With r2SCAN+SOC + Boltzmann transport with a constant mean free path, we obtain for GeHfIr (Pnma) (r2SCAN-optimized geometry with lattice parameters b < a < c) (remark: the same calculation in r2SCAN missed its lab check; the mean Hall coefficient's sign depends on the scattering that is assumed) an ordinary weak-field Hall coefficient at 295 K (negative if electron-like) (field along a) of -1.75 ×10⁻¹⁰ m³/C, an ordinary weak-field Hall coefficient at 295 K (negative if electron-like) (field along b) of 0.749 ×10⁻¹⁰ m³/C, an ordinary weak-field Hall coefficient at 295 K (negative if electron-like) (field along c) of -1.71 ×10⁻¹⁰ m³/C and an ordinary weak-field Hall coefficient at 295 K (negative if electron-like) (averaged over directions) of -0.905 ×10⁻¹⁰ m³/C.

With LAK + Boltzmann transport with a constant mean free path, we obtain for NbRu (P4/mmm) (crystal structure from r2SCAN) (remark: the same calculation in r2SCAN missed its lab check; the lattice has imaginary phonons at 295 K in one or more functionals; the mean Hall coefficient's sign depends on the scattering that is assumed) an ordinary weak-field Hall coefficient at 295 K (negative if electron-like) (field along a) of -0.425 ×10⁻¹⁰ m³/C, an ordinary weak-field Hall coefficient at 295 K (negative if electron-like) (field along c) of -0.613 ×10⁻¹⁰ m³/C and an ordinary weak-field Hall coefficient at 295 K (negative if electron-like) (averaged over directions) of -0.488 ×10⁻¹⁰ m³/C.

Calculations on NiPRh (P-62m) (crystal structure from r2SCAN) with r2SCAN + Boltzmann transport with a constant mean free path (remark: this method missed its lab check; the mean Hall coefficient's sign depends on the scattering that is assumed) yield an ordinary weak-field Hall coefficient at 295 K (negative if electron-like) (field along a) of 5.12 ×10⁻¹⁰ m³/C, an ordinary weak-field Hall coefficient at 295 K (negative if electron-like) (field along c) of 1.53 ×10⁻¹⁰ m³/C and an ordinary weak-field Hall coefficient at 295 K (negative if electron-like) (averaged over directions) of 3.92 ×10⁻¹⁰ m³/C.

With LAK + Boltzmann transport with a constant mean free path, we obtain for alpha-Ti (P63/mmc) (r2SCAN structure) (remark: the same calculation in r2SCAN missed its lab check; the lattice has imaginary phonons at 295 K in one or more functionals) an ordinary weak-field Hall coefficient at 295 K (negative if electron-like) (field along a) of -1.84 ×10⁻¹⁰ m³/C, an ordinary weak-field Hall coefficient at 295 K (negative if electron-like) (field along c) of -0.015 ×10⁻¹⁰ m³/C and an ordinary weak-field Hall coefficient at 295 K (negative if electron-like) (averaged over directions) of -1.23 ×10⁻¹⁰ m³/C.

Calculations on alpha-Al11La3 (crystal structure from r²SCAN, cell edges a, b, c in order of increasing length) with HSE06 + Boltzmann transport with a constant mean free path (remark: the same calculation in r2SCAN missed its lab check; the mean Hall coefficient's sign depends on the scattering that is assumed) yield an ordinary weak-field Hall coefficient at 295 K (negative if electron-like) (field along a) of -3.64 ×10⁻¹⁰ m³/C, an ordinary weak-field Hall coefficient at 295 K (negative if electron-like) (field along b) of -0.207 ×10⁻¹⁰ m³/C, an ordinary weak-field Hall coefficient at 295 K (negative if electron-like) (field along c) of 0.431 ×10⁻¹⁰ m³/C and an ordinary weak-field Hall coefficient at 295 K (negative if electron-like) (averaged over directions) of -1.14 ×10⁻¹⁰ m³/C.

Calculations on Hf2S (P63/mmc) (crystal structure from r2SCAN) with LAK + Boltzmann transport with a constant relaxation time (remark: the same calculation in r2SCAN missed its lab check on Hall coefficients for a constant mean free path) yield an ordinary weak-field Hall coefficient at 295 K (negative if electron-like) (field along a) of -14.7 ×10⁻¹⁰ m³/C, an ordinary weak-field Hall coefficient at 295 K (negative if electron-like) (field along c) of 2.18 ×10⁻¹⁰ m³/C and an ordinary weak-field Hall coefficient at 295 K (negative if electron-like) (averaged over directions) of -9.09 ×10⁻¹⁰ m³/C.

With LAK + Boltzmann transport with a constant mean free path, we obtain for Ga5Pd13 (C2/m) (r2SCAN-relaxed structure, b < c < a) (remark: the same calculation in r2SCAN missed its lab check) an ordinary weak-field Hall coefficient at 295 K (negative if electron-like) (averaged over directions) of -1.53 ×10⁻¹⁰ m³/C.

Calculations on CsCl-type CaPd (Pm-3m) (crystal structure from r2SCAN) with r2SCAN+SOC + Boltzmann transport with a constant relaxation time (remark: the same calculation in r2SCAN missed its lab check on Hall coefficients for a constant mean free path) yield an ordinary weak-field Hall coefficient at 295 K (negative if electron-like) of -4.01 ×10⁻¹⁰ m³/C.